Computed values

We ran r²SCAN+rVV10 on the reaction C6H18NSi2* → CH3* + C5H15NSi2* at a full inhibitor layer of hexamethyldisilazane (bound by SiMe3(NHSiMe3) → Si2C6H18N* + ½ H2; 1.7 per nm²) on clean TiN(100) (surface cell area 1.78 nm²) (remark: an unconfirmed saddle; the saddle may be that of another motion) and found that its transition-state Bader charge of the reacting Ti atom is 1.87 e, its transition-state Bader charge of the reacting Si atom is 2.94 e and its transition-state Bader charge of the reacting C atom is -0.68 e.